Computed values

DFT-PBE predicts that 6H-zinc monosulfide has a lattice parameter a of 3.851 angstrom, a cell length c of 18.89 angstrom, a mass density of 4.001 g/cc and an average nearest-neighbor distance ⟨dNN⟩ of 2.359 angstrom. When ZnS (P63mc) is measured, a = 3.82, c = 18.72 Å (6H) and the density is 4.099 g/cm³ (6H).

GFN1-xTB (tight binding) predicts that SiGe in P3m1 (+2.4% uniaxial strain along [11-20]) (remark: doubtful: the gap is so narrow that the bands may be crossed or inverted) has a computed band-gap energy of 0.0 eV. Measurements on Si0.5Ge0.5 (alloy, amorphous) find an optical gap of 1.43 eV (film, hydrogenated a-Si,Ge:H, about 50 at.% Ge, magnetron sputtered, Tauc plot).

DFT (LDA) gives CaZrC4 in P-1, triclinic (P-1 order with 50% unlike pairs) (remark: doubtful: it includes the strain energy of another functional's geometry) a formation energy per atom of 0.0 eV/atom.

PBE+U gives Mn2V4O13 in Fmmm, orthorhombic a largest local magnetic moment (spin contribution) of 3.730 Bohr magnetons.